Within r2SCAN, Sc6Ir2B [P42/mmc, no. 131] is found to have a calculated density of 6.54 g/cm^3, an energy relative to competing phases of 106 meV atom⁻¹, an atomisation energy per atom of 5.62 eV/atom and a density of states at the Fermi level of 0.74 per eV per atom.
Ba2Sc2Se5 [Ima2] was studied in r2SCAN, where its calculated density equals 4.49 g/cm^3, its energy relative to competing phases equals 71 meV atom⁻¹ and its atomisation energy per atom equals 4.87 eV/atom.
Within r2SCAN, Sr5GeP2 [C2, no. 5] is found to have a calculated density of 3.67 g/cm^3, an energy relative to competing phases of 13 meV atom⁻¹ and an atomisation energy per atom of 3.47 eV/atom.
Ga2TeF4 [Pc, no. 7] was studied in r²SCAN+rVV10, where its calculated density equals 4.97 g/cm^3, its energy relative to competing phases equals 44 meV atom⁻¹ and its atomisation energy per atom equals 4.02 eV/atom.
Within r²SCAN+rVV10, NbSeF2 [Cmmm] is found to have a calculated density of 5.71 g/cm^3, an energy relative to competing phases of 26 meV atom⁻¹ and an atomisation energy per atom of 5.22 eV/atom.
LaAgMgSe3 [Pnma, no. 62] was studied in r²SCAN+rVV10, where its calculated density equals 5.92 g/cm^3, its energy relative to competing phases equals 48 meV atom⁻¹ and its atomisation energy per atom equals 4.35 eV/atom.
Within r2SCAN, Mn8Si [Cmcm] is found to have a calculated density of 6.58 g/cm^3, an energy relative to competing phases of 46 meV atom⁻¹, an atomisation energy per atom of 3.47 eV/atom and a density of states at the Fermi level of 0.65 per eV per atom.
Within r²SCAN+rVV10, BiAuO(SO4) [C2/c, no. 15] is found to have a calculated density of 6.75 g/cm^3, an energy relative to competing phases of 128 meV atom⁻¹ and an atomisation energy per atom of 4.10 eV/atom.
Within r2SCAN, Cs3PrN2 [P-1] is found to have a calculated density of 2.72 g/cm^3, an energy relative to competing phases of 94 meV atom⁻¹ and a density of states at the Fermi level of 0.37 per eV per atom.
Within r2SCAN, SrScAlTiO6 [Pc, no. 7] is found to have a calculated density of 4.75 g/cm^3 and an atomisation energy per atom of 6.52 eV/atom.
Within r²SCAN+U+rVV10, FeZrF7 [Cmc21, no. 36] is found to have a calculated density of 4.11 g/cm^3 and an energy relative to competing phases of 15 meV atom⁻¹.
Y2IrO5 [R-3m, no. 166] was studied in r2SCAN, where its calculated density equals 7.68 g/cm^3, its energy relative to competing phases equals 332 meV atom⁻¹, its atomisation energy per atom equals 6.16 eV/atom and its density of states at the Fermi level equals 0.11 per eV per atom.
GeMoO4 [R-3m, no. 166] was studied in r2SCAN, where its calculated density equals 4.96 g/cm^3, its energy relative to competing phases equals 309 meV atom⁻¹, its atomisation energy per atom equals 5.13 eV/atom and its density of states at the Fermi level equals 0.26 per eV per atom.
In the lab, GaSbO4 (tetragonal, P42/mnm) shows a density of 6.57 g/cm³ (powder, from lattice parameters, X-ray density). Within r²SCAN+rVV10, GaSbO4 [P21212] is found to have a calculated density of 6.72 g/cm^3 and an atomisation energy per atom of 4.73 eV/atom.
Within r²SCAN+rVV10, BiCuInSe4 [Imma, no. 74] is found to have a calculated density of 6.64 g/cm^3, an energy relative to competing phases of 81 meV atom⁻¹, an atomisation energy per atom of 3.26 eV/atom and a density of states at the Fermi level of 0.65 per eV per atom.
AlTiN [I41md, no. 109] was studied in r2SCAN, where its calculated density equals 4.16 g/cm^3, its energy relative to competing phases equals 495 meV atom⁻¹, its atomisation energy per atom equals 5.27 eV/atom and its density of states at the Fermi level equals 0.19 per eV per atom.